DFT results

When an unsupported (001) nanosheet comprising 6 cationic layers of antipolar Pbca-HfO2 (a × b × c = 10.0 × 5.2 × 5.0 Å for indexing, unterminated, 1 Ti_Hf in a 52 Å² surface cell, dopants in the sub-surface cation layer) is calculated with one-shot HSE06 on r²SCAN+rVV10 orbitals and geometries (remark: the same calculation in r2SCAN+rVV10 missed its lab check), the energy of Ti segregation from the film's central layers (negative if exothermic) is -0.026 eV per Ti.
We ran LDA on r²SCAN+rVV10 geometries on a free-standing (101) film of 6 cation layers cut from tetragonal (P42/nmc) Hf0.5Zr0.5O2 (indexed on a 3.6 × 3.6 × 5.2 Å cell, Hf and Zr in alternate planes, with 2 H2O taken up on each face, doped with 1 Ti for Hf per 45 Å² cell, dopants in the outermost cation layer at the face with the higher vacuum level before doping) (remark: the same calculation in r2SCAN+rVV10 missed its lab check; the doped film is only metastable with the dopants in the middle) and found that its energy of Ti segregation from the film's central layers (negative if exothermic) is -0.168 eV per Ti.